Calculated properties

Task: estimate the SevenNet-l3i5+D3(BJ) (machine-learned potential) result for MgZn₂O₃ (P3m1) (+2.4% axial strain along [112̄0] at fixed cross-section).
Answer: elastic strain energy 4.073 meV atom⁻¹ and uniaxial stress σ (positive in tension) 4.454 GPa

Q: What does DD-r2SCANH give for AlAu₃O₆ (C2/m) (+0.5% [010] uniaxial strain)?
A: The calculated direct band gap is 2.642 eV.

Task: estimate the r2SCAN+rVV10 result for Sc₄CoNi₃Ga₈ (Cm).
Answer: V/N 15.1 Å^3/atom

Task: estimate the PBEsol result for LaCuAl (P-6m2).
Answer: density of electronic states g(E) within roughly 0.2 eV on either side of the Fermi level 1.042 states/eV per atom and average electron speed at the Fermi level 2.885 10⁵ m/s

Q: What does mBEEF give for In6P4AsSb (P3m1) (at 3 GPa)?
A: The calculated electronic band gap is 0.00 eV.

Task: estimate the PET-OMat-S (machine-learned potential) result for BaSrCaLaTe₄ (P2/m).
Answer: ΔH_f -1.67 eV per atom

Q: What does r²SCAN give for NbPd₂CoSi₄ (Pm) (lattice fixed to that of ZrPd₂CoSi₄)?
A: The average nearest-neighbour interatomic distance is 2.385 Å and the average Nb-site bond length (14 nearest neighbors) is 2.966 Å.

Q: What does HISS give for UCo5Si3 (P4/mmm) (+0.75% biaxial strain in the (001) plane)?
A: The density of electronic states g(E) within roughly 0.2 eV on either side of the Fermi level is 0.357 states/eV per atom, the spin polarization near the Fermi level is -30.05 % and the highest spin moment of any atom is 1.943 μB.

Task: estimate the PET-OMat-S (machine-learned potential) result for MgCo₆GaC₂ (Fm3̄m) (-3% [111] uniaxial strain).
Answer: elastic strain energy 7.014 meV atom⁻¹ and uniaxial stress σ (positive in tension) -7.099 GPa

Task: estimate the optB88-vdW result for C₄Cl₃CoO₄Ge (R3) (P = 2 GPa) (remark: doubtful: the cell isn't fully relaxed).
Answer: directional harmonic mean hole mass ⟨1/m_h*⟩⁻¹ 5.338 m0

Q: What does PET-OMat-S (machine-learned potential) give for MnCo4In3 (R-3m) (+1.5% biaxial strain in the (0001) plane)?
A: The V/N is 14.7 Å^3/atom.

Q: What does PBEsol give for AuAsO₄ (C2/c) (remark: doubtful: two programs disagree under PBEsol)?
A: The ΔH_f is -0.78 eV per atom.